gaseous Co(C2H4)2⁻, triplet, anion of: bis(ethylene)cobalt by B2GP-PLYP-D3(BJ)//ωB97X-D3(BJ) (remark: the singlet is spin-contaminated, so the true gap is probably about twice this; spin-contaminated) => S–T gap E_singlet − E_triplet (without ZPVE) 0.01 eV
gaseous Ta(NMe2), name: (dimethylamido)tantalum by PBE0-D3(BJ)//ωB97X-D3(BJ) (remark: the singlet is spin-contaminated, so the true gap is probably about twice this) => S–T gap E_singlet − E_triplet (without ZPVE) 0.33 eV
gaseous Sn(allyl)⁻, triplet, rearranged, anion of: (allyl)tin by r2SCAN-D4//ωB97X-D3(BJ) => S–T gap E_singlet − E_triplet (without ZPVE) 0.31 eV
gaseous OsMe⁻, triplet, anion of: methylosmium by B2GP-PLYP-D3(BJ)//ωB97X-D3(BJ) (remark: the singlet is spin-contaminated, so the true gap is probably about twice this; a ground state's spin is unsure; spin-contaminated) => S–T gap E_singlet − E_triplet (without ZPVE) 0.36 eV
gaseous Ti(OEt)⁺, triplet, cation of: ethoxotitanium by r2SCAN-D4//ωB97X-D3(BJ) (remark: the singlet is spin-contaminated, so the true gap is probably about twice this) => S–T gap E_singlet − E_triplet (without ZPVE) 0.46 eV
gaseous SiF(NH3)⁻, triplet, in loosely held pieces, anion of: amminefluorosilicon by B2GP-PLYP-D3(BJ)//ωB97X-D3(BJ) (remark: the singlet is spin-contaminated, so the true gap is probably about twice this) => S–T gap E_singlet − E_triplet (without ZPVE) 0.22 eV
gaseous TiF2(NH3), name: amminedifluorotitanium by PBE0-D3(BJ)//ωB97X-D3(BJ) (remark: the singlet is spin-contaminated, so the true gap is probably about twice this) => S–T gap E_singlet − E_triplet (without ZPVE) 0.32 eV
gaseous Ni(dmap)⁺, triplet, cation of: (1-dimethylamino-2-propoxo)nickel by ωB97M-V//ωB97X-D3(BJ) (remark: the singlet is spin-contaminated, so the true gap may differ much) => S–T gap E_singlet − E_triplet (without ZPVE) 0.32 eV